crystal, symmetry, system, theory, distance between Pb and its nearest neighbor N in the +1 charge state [Å], "Pb displacement from the ideal lattice site, charge state +1 [Å]", distance between Pb and its nearest neighbor N in the 0 charge state [Å], "Pb displacement from the ideal lattice site, charge state 0 [Å]", distance between Pb and its nearest neighbor N in the -1 charge state [Å], "Pb displacement from the ideal lattice site, charge state -1 [Å]"
monoclinic GaAl7N8, "Cm, no. 8", "aluminum-site lead (Pb_Al), ordered-alloy cell, site 2a, N coordination number 4, mean interatomic distance to these N atoms 1.90 Å", DD-RSH-CAM, 2.10, 0.00, 2.20, 0.04, 2.25, 0.12